First-principles data

1. (100)-oriented tetragonal Al$_2$Au$_2$Zr surface in No. 129, 4.1 Å thick layer: HSE (remark: doubtful: it includes the strain energy of another functional's geometry) surface energy 1.3 J/m²
2. wolframite-type ScTaO4 in P2/c, (110) surface, 3.7 Å film: MACE-MPA-0 (machine-learned potential) surface energy 1.0 J/m²
3. (001)-oriented monoclinic Sn$_3$Pd$_4$Mg$_2$ surface in No. 12, 9.1 Å thick layer: SCAN+rVV10 (remark: doubtful: it includes the strain energy of another functional's geometry) surface energy 1.0 J/m²
4. (110)-oriented orthorhombic IrBaP surface in No. 64, 9.1 Å thick layer: r²SCAN+rVV10 surface energy 1.1 J/m²
5. YbNi4P2 in P42/mnm, (001) surface, 7.1 Å film: r²SCAN+rVV10 (remark: doubtful: it includes the strain energy of another functional's geometry) surface energy 2.2 J/m²
6. AgMnSe2 in P-3m1, (10-10) surface, 13.0 Å film: r²SCAN+rVV10 surface energy 0.6 J/m²
7. MgLa2O4 in Cmce, (110) surface, 7.5 Å film: PET-OMat-S (machine-learned potential) surface energy 1.1 J/m²
8. (10$\bar{1}$0)-oriented trigonal In$_4$Cu$_5$Ni$_3$ surface in No. 164, 11.1 Å thick layer: vdW-DF3-opt2 (remark: doubtful: it includes the strain energy of another functional's geometry) surface energy 1.3 J/m²
9. CuSn2 in Fm-3m, (111) surface, 11.1 Å film: HSE (remark: doubtful: it includes the strain energy of another functional's geometry) surface energy 0.5 J/m²
10. (100)-oriented tetragonal FeMnCaGe$_2$ surface in No. 119, 7.7 Å thick layer: PET-OMat-S (machine-learned potential) surface energy 1.3 J/m²
11. NbPd4 in I4/m, (100) surface, 6.2 Å film: r²SCAN+rVV10 surface energy 2.5 J/m²
12. NpN in Fm-3m, (001) surface, 4.8 Å film: GGA-PBEsol surface energy 1.5 J/m²
13. (100)-oriented tetragonal VCs$_2$F$_4$ surface in No. 139, 6.3 Å thick layer: r²SCAN+D3(BJ)-ATM (remark: not the ground state; doubtful: it includes the strain energy of another functional's geometry) surface energy 0.5 J/m²
14. ScCr2Ga4 in I4/mmm, (101) surface, 11.8 Å film: SOGGA (remark: doubtful: it includes the strain energy of another functional's geometry) surface energy 1.8 J/m²
15. Au8Cu in I4/mmm, (001) surface, 3.9 Å film: MACE-MPA-0 (machine-learned potential) surface energy 0.9 J/m²
16. (010)-oriented monoclinic AuNiSr$_3$ surface in No. 12, 8.2 Å thick layer: r²SCAN surface energy 0.6 J/m²
17. (101)-oriented tetragonal Ga$_4$V$_2$Ca surface in No. 139, 8.1 Å thick layer: rMS-RPBEl (remark: doubtful: it includes the strain energy of another functional's geometry) surface energy 1.5 J/m²
18. BaAg2VS4 in I222, (010) surface, 3.5 Å film: LDA+SOC (remark: doubtful: it includes the strain energy of another functional's geometry) surface energy 0.4 J/m²
19. (11$\bar{2}$0)-oriented rhombohedral Al$_2$Ga$_3$N$_2$As$_3$ surface in No. 160, 3.7 Å thick layer: HSE (remark: doubtful: it includes the strain energy of another functional's geometry) surface energy 0.1 J/m²
20. (110)-oriented monoclinic Cu$_7$Rh$_3$ surface in No. 12, 3.5 Å thick layer: BEEF-vdW (remark: doubtful: it includes the strain energy of another functional's geometry) surface energy 1.7 J/m²
21. (110)-oriented monoclinic ZrO$_2$ surface in No. 12, 9.0 Å thick layer: SevenNet-0+D3(BJ) (machine-learned potential) surface energy 0.9 J/m² [observed: ZrO2 (amorphous): mean surface energy = 0.7 J/m² (surface enthalpy, derived from experimental data)]
22. (11$\bar{2}$0)-oriented trigonal Al$_3$Co surface in No. 164, 8.4 Å thick layer: HSE (remark: doubtful: it includes the strain energy of another functional's geometry) surface energy 1.3 J/m²
23. (010)-oriented monoclinic Y$_6$SbTe$_3$S$_2$ surface in No. 12, 6.2 Å thick layer: r²SCAN surface energy 0.9 J/m²
24. (110)-oriented monoclinic GaNa$_4$I$_5$ surface in No. 12, 8.6 Å thick layer: r²SCAN+SOC (remark: doubtful: it includes the strain energy of another functional's geometry) surface energy 0.2 J/m²